DFT results

Calculations on LaFeSi in No. 129 with MACE-MPA-0 (machine-learned potential) yield a volume per atom of 20 Å3/atom.

Calculations on wurtzite CdSe in No. 186 with DFT-LDA (remark: without LO-TO splitting) yield a highest phonon wavenumber at q = 0 (without LO–TO splitting) of 201 cm-1.